Calculated properties

r²SCAN predicts that an O atom (bonded to 2 Ga and 1 Zn; 2.81 Å from the defect) at an O vacancy holding one H (charge +1; as H on metal; the missing O was bonded to 1 In and 3 Ga; nearest metals Ga at 2.0 Å, Ga at 2.3 Å, Ga at 2.4 Å, In at 2.5 Å and Ga at 3.7 Å) in amorphous InGaZnO4 (remark: not checked against measurements; a learned potential made the glass; without the cell's charged background, about 0.2 eV higher per unit of positive charge; with the core hole its sign may differ) has an initial-state chemical shift of the O 1s binding energy from its mean in the defect-free film of 0.06 eV and an initial-state ΔBE(O 1s) vs. the same atom without the defect of 0.07 eV.
r²SCAN predicts that an O atom (bonded to 1 In and 3 Zn; 3.09 Å from the defect) at an O vacancy holding two H (charge +2; as one H on metal and a hydroxyl; the missing O was bonded to 1 In and 3 Zn; nearest metals Zn at 2.0 Å, Zn at 2.0 Å, In at 2.1 Å, Zn at 2.4 Å and Zn at 3.6 Å) in amorphous oxide with a metal composition of In:Ga:Zn = 1:1:2 (remark: not checked against measurements; a learned potential made the glass; without the cell's charged background, about 0.2 eV higher per unit of positive charge; with the core hole its sign may differ) has an initial-state chemical shift of the O 1s binding energy from its mean in the defect-free film of 0.38 eV and an initial-state ΔBE(O 1s) vs. the same atom without the defect of 0.33 eV.
r²SCAN gives an O atom (bonded to 2 Ga and 1 Zn; 2.87 Å from the defect) at an O vacancy holding one H (charge +1; as H on metal; the missing O was bonded to 3 Ga; nearest metals Ga at 2.0 Å, Ga at 2.4 Å, Ga at 2.5 Å, Ga at 3.1 Å and Zn at 3.5 Å) in amorphous gallium-zinc oxide (5:1 Ga:Zn) (remark: not checked against measurements; a learned potential made the glass; without the cell's charged background, about 0.2 eV higher per unit of positive charge; with the core hole its sign may differ) an initial-state chemical shift of the O 1s binding energy from its mean in the defect-free film of -0.21 eV and an initial-state ΔBE(O 1s) vs. the same atom without the defect of -0.10 eV.
r²SCAN predicts that an O atom (bonded to 1 In and 3 Zn; 3.56 Å from the defect) at interstitial H (charge -1; as a hydroxyl; nearest metals Ga at 2.4 Å, Zn at 2.5 Å, In at 3.1 Å, Ga at 3.4 Å and Zn at 3.7 Å) in amorphous oxide with a metal composition of In:Ga:Zn = 1:3:2 (remark: not checked against measurements; a learned potential made the glass; it may ionize in a larger cell; metals trap two of the electrons, and in HSE06 such forms are almost never as stable as charge +1; without the cell's charged background, about 0.2 eV higher per unit of positive charge; with the core hole its sign may differ) has an initial-state chemical shift of the O 1s binding energy from its mean in the defect-free film of -0.21 eV and an initial-state ΔBE(O 1s) vs. the same atom without the defect of 0.02 eV.